At the r²SCAN level, a random solid solution of Cu2ZnSn0.75Ge0.25S4 (I-4, tetragonal) shows a mixing energy of 2.1 meV/atom, an interaction parameter of 0.091 eV per shared site, a density of 4.56 g/cm³ and a volume above Vegard's law of 0.0 %.

According to r²SCAN, a random alloy of Ga1.25B0.75Se3 (Cc) has a mixing energy of 38.4 meV/atom, an interaction parameter of 0.410 eV per shared site, a density of 4.98 g/cm³ and a volume above Vegard's law of 0.9 %.

According to r²SCAN, a random solid solution of RuAl1−xHfx (x = 0.767) (Pm-3m, cubic) has a mixing energy of -16.9 meV/atom, an interaction parameter of -0.189 eV per shared site, a density of 12.63 g/cm³ and a volume above Vegard's law of 0.5 %.

At the r²SCAN level, a random alloy of HfMnAl (P63/mmc) shows a mixing energy of -24.7 meV/atom, an interaction parameter of -0.148 eV per shared site, a density of 8.68 g/cm³ and a volume above Vegard's law of 1.0 %.